Computed values

r2SCAN run on cubic PtGe₂ (platinum digermanide) (space group Fm-3m) finished: logarithmic moment ω_log of the Eliashberg spectral function at the r2SCAN level = 8.6 meV, λL (clean limit, r2SCAN) = 41 nm, r2SCAN superconducting coherence length in the clean limit = 302 nm, superconducting gap variation over the Fermi surface (r2SCAN) = 30 %, λ⟨ω²⟩ (r2SCAN) = 114 meV²
r2SCAN run on Y2AlSi3 (space group Imm2) finished: logarithmic moment ω_log of the Eliashberg spectral function at the r2SCAN level = 18.0 meV, λL (clean limit, r2SCAN) = 56 nm, r2SCAN superconducting coherence length in the clean limit = 325 nm, superconducting gap variation over the Fermi surface (r2SCAN) = 25 %, λ⟨ω²⟩ (r2SCAN) = 347 meV²
r2SCAN run on tetragonal Nb₇Se₂ (space group I4/mmm) finished: logarithmic moment ω_log of the Eliashberg spectral function at the r2SCAN level = 13.0 meV, λL (clean limit, r2SCAN) = 62 nm, r2SCAN superconducting coherence length in the clean limit = 72 nm, superconducting gap variation over the Fermi surface (r2SCAN) = 87 %, λ⟨ω²⟩ (r2SCAN) = 223 meV²
r2SCAN run on tetragonal BaCd₂Ge₂ (space group I4/mmm) finished: logarithmic moment ω_log of the Eliashberg spectral function at the r2SCAN level = 7.6 meV, λL (clean limit, r2SCAN) = 74 nm, r2SCAN superconducting coherence length in the clean limit = 5136 nm, λ⟨ω²⟩ = 47 meV²
r2SCAN run on Th2Tc3Ga (space group Cmcm) finished: logarithmic moment ω_log of the Eliashberg spectral function at the r2SCAN level = 11.7 meV, λL (clean limit, r2SCAN) = 87 nm, clean-limit coherence length = 30 nm, superconducting gap variation over the Fermi surface (r2SCAN) = 34 %, λ⟨ω²⟩ (r2SCAN) = 179 meV²
r2SCAN run on tetragonal F₂Nb₄O₅Rb₂ (space group I4/mmm) finished: logarithmic moment ω_log of the Eliashberg spectral function at the r2SCAN level = 29.3 meV, λ⟨ω²⟩ (r2SCAN) = 291 meV²
r2SCAN run on tetragonal BGa₂LaRu₂ (space group P4/mmm) finished: logarithmic moment ω_log of the Eliashberg spectral function at the r2SCAN level = 18.4 meV, λ⟨ω²⟩ = 89 meV²
r2SCAN run on tetragonal NaPb₇S₈ (space group P4/mmm) finished: logarithmic moment ω_log of the Eliashberg spectral function at the r2SCAN level = 12.6 meV, λL (clean limit, r2SCAN) = 111 nm, r2SCAN superconducting coherence length in the clean limit = 145 nm, superconducting gap variation over the Fermi surface (r2SCAN) = 59 %, λ⟨ω²⟩ (r2SCAN) = 147 meV²
r2SCAN run on orthorhombic H₃IrMg₂ (space group Fmmm) finished: logarithmic moment ω_log of the Eliashberg spectral function at the r2SCAN level = 29.4 meV, λ⟨ω²⟩ (r2SCAN) = 540 meV²
r2SCAN run on NiAs-type AuSn finished: logarithmic moment ω_log of the Eliashberg spectral function at the r2SCAN level = 6.7 meV, λL (clean limit, r2SCAN) = 33 nm, r2SCAN superconducting coherence length in the clean limit = 1482 nm, λ⟨ω²⟩ (r2SCAN) = 42 meV²
r2SCAN run on cubic LaRh₄Sr (space group F-43m) finished: logarithmic moment ω_log of the Eliashberg spectral function at the r2SCAN level = 13.0 meV, λL (clean limit, r2SCAN) = 56 nm, r2SCAN superconducting coherence length in the clean limit = 568 nm, λ⟨ω²⟩ (r2SCAN) = 95 meV²
r2SCAN run on rhombohedral Pb₆S₇Tl (space group R-3) finished: logarithmic moment ω_log of the Eliashberg spectral function at the r2SCAN level = 9.4 meV, λL (clean limit, r2SCAN) = 118 nm, r2SCAN superconducting coherence length in the clean limit = 44 nm, superconducting gap variation over the Fermi surface (r2SCAN) = 26 %, λ⟨ω²⟩ (r2SCAN) = 132 meV²
r2SCAN run on Ca3AgAl5 (space group P-3m1) finished: logarithmic moment ω_log of the Eliashberg spectral function at the r2SCAN level = 22.1 meV, λL (clean limit, r2SCAN) = 48 nm, r2SCAN superconducting coherence length in the clean limit = 3682 nm, λ⟨ω²⟩ (r2SCAN) = 221 meV²
r2SCAN run on tetragonal SSiTi (space group P4/nmm) finished: logarithmic moment ω_log of the Eliashberg spectral function at the r2SCAN level = 32.0 meV, λ⟨ω²⟩ (r2SCAN) = 157 meV²
r2SCAN run on tetragonal AlSi₂Tc₂ (space group I4/mmm) finished: logarithmic moment ω_log of the Eliashberg spectral function at the r2SCAN level = 24.6 meV, λL (clean limit, r2SCAN) = 64 nm, r2SCAN superconducting coherence length in the clean limit = 38 nm, superconducting gap variation over the Fermi surface (r2SCAN) = 72 %, λ⟨ω²⟩ (r2SCAN) = 539 meV²
r2SCAN run on trigonal Ir₃SeTe₅ (space group P31m) finished: logarithmic moment ω_log of the Eliashberg spectral function at the r2SCAN level = 9.2 meV, λL (clean limit, r2SCAN) = 66 nm, r2SCAN superconducting coherence length in the clean limit = 48 nm, superconducting gap variation over the Fermi surface (r2SCAN) = 27 %, λ⟨ω²⟩ (r2SCAN) = 155 meV²